MgHg2BeZn2S6 in Cm by PBEsol+D3(BJ) (remark: doubtful: it includes the strain energy of another functional's geometry) -> formation energy referenced to the Cm phases of MgHg₂Zn₃S₆ and MgHg₂Be₃S₆ 10.12 meV/atom